DFT results

Within r²SCAN, L12 Ni3Pt (Pm-3m) (remark: doubtful: it includes the strain energy of another functional's geometry) is found to have a ΔH_mix from the Fm-3m end members Ni and Pt of -92.87 meV atom⁻¹.